First-principles data

| crystal | space group | case | method | result |
|---|---|---|---|---|
| güggenite (MgCu2O3) | - | lithium dopant on a copper site, 1 out of 16 | r2SCAN meta-GGA | a-axis lattice constant 4.013 Å; unit cell dimension b 9.315 Å; cell parameter along the c axis 3.172 Å; avg. dopant–NN distance (4 neighbors) 2.042 Å; volume change per atom -0.781 % |
| Ga2 Mn2 Si1 | - | (0001)-oriented film, around 10 Å in thickness, indices relative to the ordered structure's axes | DFT (PBEsol) | a-axis lattice constant 3.996 Å; mean nearest-neighbour distance 2.426 Å; thickness excluding van der Waals radii 8.821 Å |
| Al5 In2 Sb7 | #44 | silicon dopant on an antimony site (site 1 of 4), 1 out of 14 | r2SCAN meta-GGA | a-axis lattice constant 4.405 Å; unit cell dimension b 30.96 Å; cell parameter along the c axis 6.245 Å; avg. dopant–NN distance (4 neighbors) 2.517 Å; volume change per atom -1.744 % |
| Au1 Cd1 K1 Se2 | #2 | barium dopant on a potassium site, 1 out of 6 | DFT (PBEsol) | a-axis lattice constant 5.298 Å; unit cell dimension b 7.298 Å; cell parameter along the c axis 7.457 Å; avg. dopant–NN distance (6 neighbors) 3.276 Å; volume change per atom -1.559 % |
| Ag2 Ba1 S1 Si1 Te3 | #1 | - | r2SCAN meta-GGA | a-axis lattice constant 6.511 Å; unit cell dimension b 6.867 Å; cell parameter along the c axis 6.967 Å |
| Al4 As5 In2 P1 | #8 | selenium dopant on an arsenic site (site 3 of 5), 1 out of 15 | r2SCAN meta-GGA | a-axis lattice constant 13.61 Å; unit cell dimension b 4.071 Å; cell parameter along the c axis 11.56 Å; avg. dopant–NN distance (4 neighbors) 2.633 Å; volume change per atom 0.133 % |
| Ca2MgZn4Al3 | P-4m2 | - | r2SCAN meta-GGA | a-axis lattice constant 4.233 Å; cell parameter along the c axis 11.18 Å |
| C8 Si7 Sn1 | #25 | - | HSE06 hybrid DFT | a-axis lattice constant 3.131 Å; unit cell dimension b 6.275 Å; cell parameter along the c axis 8.877 Å |
| In1 Sb1 Sn1 | #216 | - | r2SCAN meta-GGA | a-axis lattice constant 7.290 Å; ρ 6.092 g/cc; mean nearest-neighbour distance 3.157 Å; mean separation ⟨d⟩ between antimony and its 4 closest neighbors 3.157 Å |
| Cd3HgS3Se | R3m | Ga substituting for Hg, 1 in 4 | r2SCAN meta-GGA | a-axis lattice constant 4.213 Å; cell parameter along the c axis 41.08 Å; avg. dopant–NN distance (4 neighbors) 2.377 Å; volume change per atom -0.587 % |
| Co4Si5 | P21/m | Mn substituting for Co (site 2 of 4), 1 in 16 | r2SCAN meta-GGA | a-axis lattice constant 5.573 Å; unit cell dimension b 3.340 Å; cell parameter along the c axis 11.71 Å; avg. dopant–NN distance (7 neighbors) 2.392 Å; volume change per atom 0.470 % |
| Ba3 O9 Sc1 Sn2 | #164 | germanium dopant on a tin site, 1 out of 6 | r2SCAN meta-GGA | a-axis lattice constant 5.835 Å; cell parameter along the c axis 7.150 Å; avg. dopant–NN distance (6 neighbors) 1.933 Å; volume change per atom -1.763 % |
| Ca1 Ni2 O8 P2 | #148 | strontium dopant on a calcium site, 1 out of 4 | r2SCAN meta-GGA | a-axis lattice constant 4.746 Å; cell parameter along the c axis 21.48 Å; avg. dopant–NN distance (12 neighbors) 2.826 Å; volume change per atom 1.420 % |
| Cs2PtCl2Br2 | Pmm2 | - | HSE06 hybrid DFT | a-axis lattice constant 4.865 Å; unit cell dimension b 7.691 Å; cell parameter along the c axis 7.688 Å; ρ 3.993 g/cc; mean nearest-neighbour distance 2.720 Å; mean Cl NN distance 2.321 Å |
| Al1 Nb6 W1 | #200 | gallium dopant on an aluminum site, 1 out of 4 | r2SCAN meta-GGA | a-axis lattice constant 5.193 Å; avg. dopant–NN distance (12 neighbors) 2.913 Å; volume change per atom -0.137 % |
| K1 La1 O6 Ti2 | #123 | nitrogen dopant on an oxygen site (site 3 of 3), x_N = 16.7% | DFT (PBEsol) | a-axis lattice constant 3.896 Å; cell parameter along the c axis 7.929 Å; avg. dopant–NN distance (2 neighbors) 1.945 Å; volume change per atom 2.065 % |
| Ga5 Ti5 Zn2 | #12 | tantalum dopant on a titanium site (next to 6 Ga, 2 Ti and 4 Zn), x_Ta = 10% | r2SCAN meta-GGA | a-axis lattice constant 13.66 Å; unit cell dimension b 4.081 Å; cell parameter along the c axis 8.511 Å; avg. dopant–NN distance (12 neighbors) 2.812 Å; volume change per atom 0.204 % |
| Co4InSe8 | I-4m2 | - | r2SCAN meta-GGA | a-axis lattice constant 7.236 Å; cell parameter along the c axis 10.23 Å |
| BaSnZnSb2 | Cmc21 | - | r2SCAN meta-GGA | a-axis lattice constant 4.762 Å; unit cell dimension b 17.84 Å; cell parameter along the c axis 7.483 Å; ρ 5.903 g/cc; mean nearest-neighbour distance 2.964 Å; mean separation ⟨d⟩ between barium and its 11 closest neighbors 3.740 Å |
| C1 Ga1 Mn1 Ti1 | #187 | - | r2SCAN meta-GGA | a-axis lattice constant 2.992 Å; cell parameter along the c axis 12.73 Å |
| Cu1 P1 Y1 | #109 | - | r2SCAN meta-GGA | a-axis lattice constant 3.925 Å; cell parameter along the c axis 13.65 Å |
| Mg2 O4 Sn1 Zn1 | #25 | aluminum dopant on a zinc site, 1 out of 4 | r2SCAN+D3(BJ) | a-axis lattice constant 4.169 Å; unit cell dimension b 6.932 Å; cell parameter along the c axis 3.233 Å; avg. dopant–NN distance (6 neighbors) 1.942 Å; volume change per atom -0.252 % |
| MoPt2-type WPt2 | - | - | r2SCAN meta-GGA | a-axis lattice constant 2.773 Å; unit cell dimension b 3.953 Å; cell parameter along the c axis 8.301 Å |
| Al1 Cu2 Ti3 | #123 | cobalt dopant on a copper site, 1 out of 8 | r2SCAN meta-GGA | a-axis lattice constant 2.824 Å; cell parameter along the c axis 11.10 Å; avg. dopant–NN distance (12 neighbors) 2.701 Å; volume change per atom 0.431 % |